First-principles data

Crystal; Space group; System; Method; Cubic anharmonic force as a percentage of the harmonic force at classical thermal displacements; 100 × τ_4ph⁻¹/τ_total⁻¹ for heat-carrying modes; Tunnelling contribution as a percentage of thermal conductivity
B13C2; R-3m; at 300 K; r2SCAN meta-GGA; 14; 1; 0.00
Ba2CrSbO6; Fm-3m; at 600 K; r²SCAN+U; 24; 10; 9
rhombohedral MnSeS; R3m, no. 160; at a temperature of 600 K; r²SCAN+rVV10; 26; 14; 0.00
rhombohedral Nb6MnK2Cl18; R-3, no. 148; at a temperature of 300 K; r²SCAN+U; 16; 19; 28
rhombohedral SnZrNi2O6; R3, no. 146; at a temperature of 300 K; r²SCAN+U; 15; 3; 2
trigonal Be2MgN2; P-3m1, no. 164; at a temperature of 300 K; r2SCAN meta-GGA; 11; 4; 1
orthorhombic InLa3S6; P21212, no. 18; at a temperature of 300 K; r2SCAN meta-GGA; 18; 5; 20
monoclinic ordered SrSe0.2S0.8; C2/m, no. 12; at a temperature of 600 K; r²SCAN+rVV10; 24; 12; 7